- perovskite SrTiO₃ with 1 Sc and 1 Nb both substituting for Ti per 4 formula units, lowest arrangement found, stress-free, space group P1, pseudocubic axes a ≤ b ≤ c: LDA (remark: the same calculation in PBEsol on the r2SCAN+rVV10 structure missed its lab check) clamped-ion permittivity ε∞,a 5.59, optical dielectric constant along the b axis 5.60, high-frequency dielectric constant along c 5.63
- perovskite SrTiO₃ with 1 Sr replaced by Ba in a supercell of 4 formula units, (110) film at -2% biaxial strain, space group Pmm2, pseudocubic axes a ≤ b: PBEsol (remark: the same calculation in PBEsol on the r2SCAN+rVV10 structure missed its lab check; for one orientation of the dopants) clamped-ion permittivity ε∞,a 6.11, optical dielectric constant along the b axis 6.11, high-frequency dielectric constant along c 6.35
- rutile-type TiO₂–ZrO₂ superlattice with (001) interfaces, 7 and 1 cation planes in turn, stress-free, space group Pmna, the ideal rutile cell's axes a ≤ b: LDA (remark: the same calculation in PBEsol on the r2SCAN+rVV10 structure missed its lab check; one mode may be slightly unstable) clamped-ion permittivity ε∞,a 6.93, optical dielectric constant along the b axis 6.93, high-frequency dielectric constant along c 8.17
- perovskite SrTiO3 with 1 Mg for Ti and 1 O vacancy in 4 formula units, lowest arrangement found, stress-free, space group Pm, pseudocubic axes a ≤ b ≤ c: PBEsol (remark: the same calculation in PBEsol on the r2SCAN+rVV10 structure missed its lab check) clamped-ion permittivity ε∞,a 5.09, optical dielectric constant along the b axis 5.07, high-frequency dielectric constant along c 4.96
- perovskite-phase SrHfO₃, (001) film at -3% biaxial strain, space group I4/mcm, pseudocubic axes a ≤ b: PBEsol on r2SCAN+rVV10 geometries (remark: this method missed its lab check) clamped-ion permittivity ε∞,a 4.43, optical dielectric constant along the b axis 4.43, high-frequency dielectric constant along c 4.56
- perovskite-phase KTaO₃, (001) film at +3% biaxial strain, space group Amm2, pseudocubic axes a ≤ b: PBEsol (remark: the same calculation in PBEsol on the r2SCAN+rVV10 structure missed its lab check) clamped-ion permittivity ε∞,a 4.75, optical dielectric constant along the b axis 4.75, high-frequency dielectric constant along c 5.10
- (Ga, Mo) co-doped anatase TiO₂ (2 Ga_Ti + 1 Mo_Ti in 16 f.u.), lowest arrangement found, stress-free, space group P-4m2, the ideal anatase cell's axes a ≤ b: PBEsol (remark: the same calculation in PBEsol on the r2SCAN+rVV10 structure missed its lab check) clamped-ion permittivity ε∞,a 6.52, optical dielectric constant along the b axis 6.52, high-frequency dielectric constant along c 6.06
- perovskite SrTiO₃ with 4 Sr replaced by Ca in a supercell of 8 formula units, one quasi-random cell, (110) film at +2% biaxial strain, space group P1, pseudocubic axes a ≤ b: LDA (remark: the same calculation in PBEsol on the r2SCAN+rVV10 structure missed its lab check; for one orientation of the dopants) clamped-ion permittivity ε∞,a 6.08, optical dielectric constant along the b axis 5.66, high-frequency dielectric constant along c 6.02
- anatase cell of 8 TiO₂ units with 5 of its titanium atoms replaced by hafnium, one quasi-random cell, stress-free, space group P2, the ideal anatase cell's axes a ≤ b: PBEsol on r2SCAN+rVV10 geometries (remark: this method missed its lab check) clamped-ion permittivity ε∞,a 5.07, optical dielectric constant along the b axis 5.07, high-frequency dielectric constant along c 4.75
- perovskite RbTaO3, stress-free, space group Amm2, pseudocubic axes a ≤ b ≤ c: PBEsol on r2SCAN+rVV10 geometries (remark: this method missed its lab check; one mode may be slightly unstable) clamped-ion permittivity ε∞,a 5.65, optical dielectric constant along the b axis 5.47, high-frequency dielectric constant along c 5.41
- anatase TiO2 with 2 Al for Ti and 1 O vacancy in 8 formula units, lowest arrangement found, (001) film at 0% biaxial strain, space group P-1, the ideal anatase cell's axes a ≤ b: r2SCAN+rVV10 (remark: not checked against measurements; the anatase cell is partly reconstructed; from finite fields, so perhaps 2-3% low) clamped-ion permittivity ε∞,a 5.05, optical dielectric constant along the b axis 5.07, high-frequency dielectric constant along c 5.12
- anatase TiO2 with 2 Sc for Ti and 2 interstitial H in 8 formula units, lowest arrangement found, stress-free, space group P-1, the ideal anatase cell's axes a ≤ b: PBEsol (remark: the same calculation in PBEsol on the r2SCAN+rVV10 structure missed its lab check) clamped-ion permittivity ε∞,a 6.11, optical dielectric constant along the b axis 5.55, high-frequency dielectric constant along c 5.17
- rock-salt MgO with 4 Be for Mg in 16 formula units, one quasi-random cell, stress-free, space group P1, pseudocubic axes a ≤ b ≤ c: PBEsol on r2SCAN+rVV10 geometries (remark: this method missed its lab check) clamped-ion permittivity ε∞,a 3.17, optical dielectric constant along the b axis 3.18, high-frequency dielectric constant along c 3.17
- a (111) superlattice of perovskite SrTiO3 and CaTiO3, 2 and 2 cation planes in turn, stress-free, space group P-1, pseudocubic axes a ≤ b ≤ c: LDA (remark: the same calculation in PBEsol on the r2SCAN+rVV10 structure missed its lab check) clamped-ion permittivity ε∞,a 6.34, optical dielectric constant along the b axis 6.31, high-frequency dielectric constant along c 6.32
- perovskite SrHfO3 with 2 interstitial H and 1 Sr vacancy in 8 formula units, lowest arrangement found, stress-free, space group Pm, pseudocubic axes a ≤ b ≤ c: PBEsol on r2SCAN+rVV10 geometries (remark: this method missed its lab check) clamped-ion permittivity ε∞,a 4.34, optical dielectric constant along the b axis 4.35, high-frequency dielectric constant along c 4.19
- perovskite CaTiO3 with 2 Y for Ca and 2 Al for Ti in 8 formula units, one quasi-random cell, stress-free, space group P1, pseudocubic axes a ≤ b ≤ c: LDA (remark: the same calculation in PBEsol on the r2SCAN+rVV10 structure missed its lab check) clamped-ion permittivity ε∞,a 5.57, optical dielectric constant along the b axis 5.65, high-frequency dielectric constant along c 5.56